compound & space group & case & method & remark & result & experiment \\
\hline
LuNiGa & P$\bar{6}$m2 & - & AM05 & - & DOS near E$_F$ (about ±0.2 eV) 0.727 states/eV per atom; mean Fermi speed 4.294 10⁵ m/s & - \\
MgScRhSn & F$\bar{4}$3m & - & PET-OMAD-S (machine-learned potential) & - & lowest optical phonon frequency at Γ (imaginary shown as negative) 59.39 cm⁻¹ & - \\
Mo$_2$IrRu$_5$Al$_4$ & I4/mmm & - & PBEsol & - & DOS near E$_F$ (about ±0.4 eV) 0.479 states/eV per atom; arithmetic mean of the Voigt and Reuss shear moduli 128.1 GPa; Hill-averaged Young's modulus 328.7 GPa; ω$_{max}$(Γ) of the simulation cell 392.3 cm⁻¹; formation energy referenced to the P4/mmm phases of MoIr$_3$Al$_2$ and MoRu$_3$Al$_2$ -23.28 meV atom⁻¹; ν (Hill average) 0.282 & - \\
TiSi3O8 & P2/m & - & r2SCAN & - & B$_0$ 289 GPa & - \\
ordered InP$_{0.75}$Sb$_{0.25}$ & Amm2 & - & SOGGA & - & Debye temperature Θ$_D$ from the average sound velocity 254.8 K & - \\
Sc$_3$Cu$_3$SiGe$_2$ & P$\bar{6}$2m & - & PBEsol & - & second-order elastic constant C$_{33}$ 215.8 GPa; second-order elastic constant C$_{44}$ 99.16 GPa; ν (Hill average) 0.227; longitudinal sound velocity v$_l$ (polycrystalline) 6.178 km s⁻¹; transverse elastic wave velocity in the polycrystal 3.671 km s⁻¹; Debye temperature Θ$_D$ from the average sound velocity 485.8 K & - \\
Rh$_2$PdAuNi$_4$Ge$_4$ & I4mm & (001) plane strained biaxially by +1.6% & PET-OMAD-S (machine-learned potential) & - & lowest optical phonon frequency at Γ (imaginary shown as negative) 64.84 cm⁻¹ & - \\
LaAg$_3$Si & I4mm & - & PET-OMat-S (machine-learned potential) & - & volume 21.5 A^3/atom & - \\
MoSbBi & I4/mmm & at p = 1 GPa & rVV10 & without LO-TO splitting & highest optical phonon frequency at Γ 226 cm⁻¹ & - \\
Sn$_2$GeSiO$_8$ & Cmm2 & - & PBEsol & - & volume 10.3 A^3/atom & - \\
LaMo$_2$Sn$_2$C & P4/mmm & - & HSE06 & - & second-order elastic constant C$_{33}$ 220.9 GPa; second-order elastic constant C$_{44}$ 77.99 GPa; ν (Hill average) 0.254; longitudinal sound velocity v$_l$ (polycrystalline) 5.621 km s⁻¹; transverse elastic wave velocity in the polycrystal 3.226 km s⁻¹; Debye temperature Θ$_D$ from the average sound velocity 398.9 K & - \\
KLiMgS$_2$ & I$\bar{4}$m2 & - & PBEsol & - & conduction-band effective mass 0.29 m0 & - \\
ordered Ge$_{0.9}$Si$_{0.1}$ & I$\bar{4}$ & - & r2SCAN+SOC & - & volume 22.5 A^3/atom & - \\
Ta$_3$In & P4/mmm & ε = +2.4% along [001], all other strain components zero & HSE12s & - & DOS near E$_F$ (about ±0.2 eV) 0.440 states/eV per atom; mean Fermi speed 4.628 10⁵ m/s & - \\
Ti$_3$Ir$_2$ZnGa$_2$Al & Amm2 & - & SevenNet-0 (machine-learned potential) & - & volume 15.3 A^3/atom & - \\
Sn$_2$Hg$_2$SeTe$_3$ & R3m & - & r2SCAN+rVV10 & - & volume 28.1 A^3/atom & - \\
HfSn$_3$S$_3$Se$_5$ & P3m1 & - & rVV10 & - & ΔE$_f$ -0.63 eV per atom & - \\
SrLaZn$_3$In & P3m1 & - & vdW-DF2 & - & DOS near E$_F$ (about ±0.2 eV) 0.840 states/eV per atom & - \\
RhPtCu$_4$ & P4/mmm & - & r2SCAN+SOC & - & ΔE$_f$ -0.02 eV per atom & - \\
Rb$_2$CdF$_4$ & I4/mmm & - & HSEsol & - & calculated E$_g$^dir 6.895 eV & - \\
barium carbonate & C2/m & - & HSE06+BSE & - & E$_B$ of the lowest-lying direct exciton 1.950 eV; refractive index at 589 nm including excitonic effects 1.752 & BaCO3 (witherite, Pnma): refractive index 1.6 (powder, pigment, direction-averaged) \\
Y2Au2Ga & Cmmm & - & PET-MAD-S 1.6 (machine-learned potential) & - & lowest optical phonon frequency at Γ (imaginary shown as negative) 62.23 cm⁻¹ & - \\
W$_2$CSi & Pmc2$_1$ & - & r2SCAN & - & volume 12.6 A^3/atom & - \\
Ti$_3$TaC & Pm$\bar{3}$m & - & TM & - & volume 14.9 A^3/atom & - \\